Calculated properties

[r²SCAN] ordered Mg0.5Zn0.5S0.25Te0.5Se0.25 in Pm: calculated smallest direct gap = 1.443 eV
[GW (G₀W₀@HSE06)] ordered Hf0.25Zr0.5Ti0.25O2 in Cmm2: calculated smallest direct gap = 4.912 eV